Calculated properties

At the HSE06 ΔSCF on r2SCAN geometries level, a defect pair of zinc on the aluminum site and a copper interstitial in alpha-alumina (space group #167) (charge 0, atom: Cu with 6 O at 2.00 to 2.14 Å and 2 Al at 2.17 to 2.31 Å, part of the defect) (remark: such values missed their lab check, which had only other elements) shows a Cu 2p core-level shift with respect to Cu_Al in the -2 charge state of 2.49 eV.